{"compound": "LiYPdGe", "space_group": "#216", "method": "DFT-r2SCAN", "electron density of states mass [m_e]": 2.0, "effective density of conduction states at 300 K [per cm³]": 7e+19, "distance to the next conduction band [eV]": 1.52, "hole mass [m_e]": 0.25, "hole density of states mass [m_e]": 1.4, "effective density of valence states at 300 K [per cm³]": 4.3e+19}
{"compound": "Cs2K2OsO4", "space_group": "#12", "method": "DFT-r2SCAN", "electron density of states mass [m_e]": 3.6, "effective density of conduction states at 300 K [per cm³]": 1.7e+20, "distance to the next conduction band of its spin [eV]": 0.53, "hole mass [m_e]": 12, "hole density of states mass [m_e]": 9.5, "effective density of valence states at 300 K [per cm³]": 7.3e+20}